Calculated properties

compound  symmetry  case  theory  remark  result
InAu₄  Imma  -  PET-OMat-S (machine-learned potential)  -  min. optical phonon freq. at Γ (imag. as negative) 11.67 cm⁻¹
AlGa₃TeSe₃  P3m1  -  r²SCAN+D3(BJ)  -  volume 26 Å³ per atom
Sn₂IrRhBa  I4̄m2  -  DFT (PBEsol)  -  volume 23 Å³ per atom
GeSiO₄  I4₁md  ε_biax = -1.5% in the (001) plane  PET-OMAD-S (machine-learned potential)  -  energy relative to the unstrained structure 5.369 meV per atom; average of the two in-plane principal stresses (tension taken as positive) -6.878 GPa
FeTi₃O₆  Cmc2₁  -  r2SCAN meta-GGA  doubtful: the gap is so narrow that the bands may be inverted  reciprocal of the direction-averaged inverse hole effective mass 4.575 m₀
Nb4Al3  P6/mmm  -  DFT-LDA  -  volume 16 Å³ per atom
Ge₇Si  P4̄m2  uniaxial [100] strain of +2%  Tersoff (force field)  -  volume 23 Å³ per atom
Al₃RhIr₂Zr₃  P6̄2m  -  PET-MAD-S 1.6 (machine-learned potential)  without LO-TO splitting  highest Γ-point phonon frequency 323 cm⁻¹
Al₂Rh₃Ni₃  Pmmm  lattice fixed to that of Pt₃Rh₃Al₂  DFT (PBEsol)  -  density of states within about 0.2 eV of the Fermi energy 1.281 states/eV per atom; spin polarization around the Fermi energy -5.98 %; largest atomic spin magnetic moment 0.261 μB
tetragonal AuCsBr₃ perovskite  I4/mmm  ε_biax = -0.8% in the (001) plane  DFT (PBEsol)  doubtful: the gap is so narrow that the bands may be inverted  electron effective mass 0.10 m₀
LiCo2SbSe4  I-42m  -1.5% biaxial strain in the (001) plane  r2SCAN meta-GGA  -  lattice parameter a 5.380 Å; c lattice constant 12.16 Å; crystal density 5.307 g cm⁻³; mean nearest-neighbour (NN) spacing 2.358 Å; shortest Sb nearest-neighbour distance 2.711 Å; largest Sb–ligand distance in the first coordination shell 2.711 Å
Mg₃S₂Te  P3̄m1  -  r2SCAN meta-GGA  -  calculated smallest direct gap 1.645 eV
RbNa5As2  Immm  -  DFT (PBEsol)  -  VRH shear modulus G 6.44 GPa; Young's modulus (Voigt–Reuss–Hill average) 16.96 GPa; polycrystalline Poisson's ratio ν (Hill average) 0.316; longitudinal sound velocity vl (polycrystalline) 3.213 km/s; transverse elastic wave velocity in the polycrystal 1.665 km/s; Debye temperature from elastic wave velocities 176.1 K
In₂Ca₃Ge₄  C2/m  -  PET-OMAD-S (machine-learned potential)  -  VRH shear modulus G 25.36 GPa; Young's modulus (Voigt–Reuss–Hill average) 64.79 GPa; polycrystalline Poisson's ratio ν (Hill average) 0.277; longitudinal sound velocity vl (polycrystalline) 4.065 km/s; transverse elastic wave velocity in the polycrystal 2.257 km/s; Debye temperature from elastic wave velocities 260.4 K
Cu2AgAsSeS3  Cm  -  r2SCAN meta-GGA  -  volume 20 Å³ per atom
tetragonal CHN  -  at p = 2 GPa  r2SCAN meta-GGA  -  calculated smallest direct gap 6.927 eV